At the DFT-PBEsol level, cubic ZrTa$_{3}$N$_{4}$ in Pm$\bar{3}$m, No. 221 (wavelength: 633, thickness: 10) shows a lowest principal plasma energy of 10.15 eV, a ratio of the second-largest to the largest principal plasma energy of 1, a reflectance at 633 nm of 91 %, a Q$_{LSP}$ (−ε′/ε″) at 633 nm of 3.96, a perceptual lightness L* of 96 and a color coordinate a* of -2.
At the DFT (r2SCAN) level, D023-ZrGa$_{3}$ in I4/mmm, No. 139 (wavelength: 1550, thickness: 10) shows a lowest principal plasma energy of 3.68 eV, a ratio of the second-largest to the largest principal plasma energy of 1, a reflectance at 1550 nm of 72 %, a Q$_{LSP}$ (−ε′/ε″) at 1550 nm of 0.24, a perceptual lightness L* of 81 and a color coordinate a* of -1.
At the r2SCAN+rVV10 level, hexagonal CsLa$_{3}$Te$_{4}$ in P6$_{3}$/mmc, No. 194 shows a lowest principal plasma energy of 0.81 eV, a ratio of the second-largest to the largest principal plasma energy of 1, a solar absorptance of a flat surface of 68 % and a Q$_{LSP}$ (−ε′/ε″) at 300 nm of 0.00.
At the DFT (r2SCAN) level, Y6TaO12 in R-3 shows a lowest principal plasma energy of 0.53 eV, a ratio of the second-largest to the largest principal plasma energy of 1, a solar absorptance of a flat surface of 88 %, a visible light transmission (VLT) at 200 nm film thickness of 52 %, a Q$_{LSP}$ (−ε′/ε″) at 555 nm of 0.00 and a reflectance at 555 nm of 8 %.
At the DFT (r2SCAN) level, monoclinic Sc$_{3}$SiTe$_{2}$ in C2/m, No. 12 shows a lowest principal plasma energy of 2.77 eV, a ratio of the second-largest to the largest principal plasma energy of 0.99, a solar absorptance of a flat surface of 60 %, a visible light transmission (VLT) at 10 nm film thickness of 38 %, a Q$_{LSP}$ (−ε′/ε″) at 633 nm of 0.00 and a reflectance at 633 nm of 41 %.
At the DFT (r2SCAN) level, ScHf3N4 in Pm-3m shows a lowest principal plasma energy of 8.10 eV, a ratio of the second-largest to the largest principal plasma energy of 1, a solar absorptance of a flat surface of 13 %, a visible light transmission (VLT) at 10 nm film thickness of 75 %, a Q$_{LSP}$ (−ε′/ε″) at 633 nm of 9.75 and a reflectance at 633 nm of 95 %.
At the DFT-PBEsol level, cubic ErAu$_{2}$In in Fm$\bar{3}$m, No. 225 (wavelength: 350, thickness: 10) shows a lowest principal plasma energy of 6.52 eV, a ratio of the second-largest to the largest principal plasma energy of 1, a reflectance at 350 nm of 34 %, a Q$_{LSP}$ (−ε′/ε″) at 350 nm of 0.00, a perceptual lightness L* of 89 and a color coordinate a* of -3.
According to DFT-PBEsol, cubic Ti$_{3}$GaC$_{4}$ in Pm$\bar{3}$m, No. 221 (wavelength: 532, thickness: 10) has a lowest principal plasma energy of 4.96 eV, a ratio of the second-largest to the largest principal plasma energy of 1, a reflectance at 532 nm of 58 %, a Q$_{LSP}$ (−ε′/ε″) at 532 nm of 0.08, a perceptual lightness L* of 80 and a color coordinate a* of -3.